clean W(110), bis(ethylbenzene)molybdenum adsorbed on a full inhibitor layer of aniline (bound by aniline → C6H6N* + ½ H2; 2.0 per nm²), 1.48 nm² cell, gas at 10 Pa by transition-state theory on r2SCAN+rVV10 (remark: not checked against measurements; a structure isn't fully relaxed; with estimated vibrations) -> log10 θ_mol,eq (fractional, non-reactive) at 250 °C -3.9
clean β-Si3N4(0001) surface, Si atom (in SiH3; bonded to 3 H, and to N of the surface) of reacted SiH4 (split into SiH3 (on N and Si) and H (on Si)), coverage 0.67 per nm² by PBEsol ΔSCF on r2SCAN+rVV10 geometries (remark: its lab check passed, but had no case like this; the surface is metastable, as it has a lower form; other products may be lower) -> Si 2p3/2 binding energy (referenced to the vacuum level of the adsorbate-free surface, calibrated to one measured line) 107.36 eV, Si 2p3/2 BE shift from the substrate signal 0.64 eV
pair of neutral Pd and Pt atoms in vacuum, lowest electronic state found, positive if the Pt end is positive by scalar-relativistic r2SCAN -> μ(R = 0.9 Å) 0.89 D, μ(R = 1 Å) 1.37 D, μ(R = 1.1 Å) 1.84 D, μ(R = 1.2 Å) 0.52 D, μ(R = 1.3 Å) -0.05 D, μ(R = 1.4 Å) 0.24 D
ditantalum nitride (Ta2N) (P-31m, No. 162), F interstitial defect, under 1 bar of F2, if no compound forms by r2SCAN+rVV10 on rescaled r2SCAN geometries (remark: not checked against measurements) -> log10 of the fluorine solubility (atoms per host atom) at 800 °C -2.6